Simulation summary

crystal; space group; case; functional; result
Pt4S3Se; P-4m2; -; r²SCAN; heat of formation -0.49 eV per atom
AlK2NaP2; Ibam; -; r²SCAN; "shear modulus 18 GPa; Young's modulus 45 GPa"
AlGaP2; P-4m2; -; HSE06 with spin-orbit coupling where it matters, averaged at 300 K; average hole effective mass (HSE06) 0.58 m_0
Ba2K2Pt; R-3m; -; r²SCAN; net magnetic moment μ 0.00 μ_B/atom
Cu10In7; C2/m; -; r²SCAN; volume per atom 16.1 Å³ per atom
GaCrTeO6; P42nm; gap: HSE06, wavelength: 270, period: 74, width: 22, height: 111; Meep, on r2SCAN with the gap of HSE06; "wire-grid polarizer extinction ratio at 270 nm 0.6 dB; wire-grid polarizer transmittance at 270 nm 94 %"
N2Zr5(001) surface; C2/c; -; r²SCAN; γ_surf 2.21 J/m2
chalcopyrite CuGaTe2; -; -; an optimally tuned hybrid (PBE-based); "tuned short-range Hartree–Fock exchange fraction 27.7 %; spatial spread of the Wannier orbital on which the hybrid functional is tuned 7.45 Å²"